Computed values

With r2SCAN+rVV10, we obtain for CeNBr in P4/nmm a K0 of 43 GPa.
Calculations on In4RuBa in Pmma with DFT (r2SCAN) yield a product of resistivity and electron mean free path along the least favourable axis of 31.9 ×10⁻¹⁶ Ω m².
Calculations on FrAs4O6Br in P6/mmm with hybrid DFT (HSE06) yield a calculated Eg of 4.24 eV.
With r2SCAN+rVV10, we obtain for C14H14Br2O2Se in P-1 a mean C Bader volume of 10.3 Å3, a mean H Bader volume of 6.4 Å3, a mean O Bader volume of 14.7 Å3, a mean Se Bader volume of 18.8 Å3 and a mean Br Bader volume of 37.8 Å3.
With DFT (r2SCAN), we obtain for Bi3Ni2 in R-3c an average net Bader charge per Ni atom of -0.22 e and an average net Bader charge per Bi atom of 0.15 e.
Calculations on MoAg2KBr8 in P-1 with r2SCAN+U+rVV10 yield a 3p-projected electron count per K site in the occupied bands of 6.0, a K 3p-band center vs. EF (occupied states) of -12.63 eV, a 4d-projected electron count per Ag site in the occupied bands of 9.8, an Ag 4d-band center vs. EF (occupied states) of -2.97 eV, a 4d-projected electron count per Mo site in the occupied bands of 4.6 and a Mo 4d-band center vs. EF (occupied states) of -2.83 eV.
With DFT (r2SCAN), we obtain for MgLaB5O10 in P21/c a dE_g/dP of 54.8 meV/GPa, a calculated band gap volume deformation potential of -8.36 eV, a calculated V(∂Eg^dir/∂V) of -8.44 eV and a hydrostatic bulk modulus of 152 GPa.
Calculations on Pt3Te2 in C2/c with DFT (r2SCAN) yield a K0 of 139 GPa.
With DFT (r2SCAN), we obtain for FrGdO2 in P63/mmc a C11 of 181 GPa, a C12 of 58.1 GPa, a C13 of 32.4 GPa, a C33 of 138 GPa and a C44 of 19.6 GPa.
Calculations on CsY(SO4)2 in P-3 with DFT (r2SCAN) yield an E_f of -2.27 eV atom⁻¹.
With DFT (r2SCAN), we obtain for IrFe4Hf in F-43m a calculated energy gap including spin-orbit interaction of 0.00 eV.
Calculations on AgSr2Ba5 in Pbam with DFT (r2SCAN) yield a net magnetization of 0.00 μB/atom.
Calculations on RbLi2O3H3 in P21/m with r2SCAN shifted to the HSE06 gap yield a refractive index along the b axis at 589 nm of 1.54, a n(589 nm, E ⊥ ab) of 1.56 and an a-axis refractive index at 589 nm of 1.57.
Calculations on ThGaKBr6 in P-31c with r2SCAN+rVV10 yield a Vzz(Br) of -7.36 ×10²¹ V/m², an EFG asymmetry (Br) of 0.44, an unsigned quadrupole coupling constant (QCC) of Br of 54.9 MHz and a position of the highest-frequency peak in the bromine NQR spectrum of 28.3 MHz.
Calculations on C8H8O4W in Aea2 with r2SCAN+rVV10 yield an average net Bader charge per W atom of 1.64 e, an average net Bader charge per H atom of 0.06 e, an average net Bader charge per C atom of 0.34 e and an average net Bader charge per O atom of -1.20 e.
Calculations on PtRh2Fe in I-4m2 with DFT (r2SCAN) yield a calculated Eg of 0.00 eV.